DFT results

Mn₂SeTe (space group P-6m2, No. 187) ((11-20) plane strained biaxially by +0.5%) was studied in LDA, where its highest spin moment of any atom equals 4.164 μ_B, its strain energy equals 0.321 meV/atom and its average in-plane stress (σxx + σyy)/2 (tensile > 0) equals 0.596 GPa. BaCaV₂O₆ (space group P-6m2, No. 187) was studied in PBEsol, where its highest spin moment of any atom equals 0.211 μ_B. ilmenite-type manganese(II) titanate was studied in PBE, where its highest spin moment of any atom equals 3.847 μ_B. Experimentally, it has an ordered moment of 4.6 μB (for Mn, neutron diffraction). Within PBE, CoNi2SO6 (space group R3) is found to have a highest spin moment of any atom of 2.472 μ_B. nickel monosulfide (space group Fm-3m, No. 225) (under uniaxial strain of +4.5% in the [111] direction) was studied in PBE, where its highest spin moment of any atom equals 0.390 μ_B, its strain energy equals 7.123 meV/atom and its uniaxial stress σ (positive in tension) equals 3.922 GPa. Measurements on unstrained NiS (phase not stated) find an ordered moment of 1.7 μB (for Ni, antiferromagnetic phase, absolute moment). A two-dimensional structure of vanadium(IV) selenide (in the NbSe₂ lattice) was studied in PBE, where its highest spin moment of any atom equals 1.006 μ_B. Lu₃Ni₁₁C₄ (space group P6/mmm, No. 191) was studied in PBE, where its highest spin moment of any atom equals 0.000 μ_B. Na₄CuMnF₈ (space group P4/mmm, No. 123) was studied in r2SCAN, where its highest spin moment of any atom equals 4.560 μ_B.